Simulation summary

Sc14HfTi in Amm2, neutral Hf interstitial, 32-atom cell by r2SCAN+SOC → DOS within ~0.4 eV of E$_F$ 1.377 states/eV per atom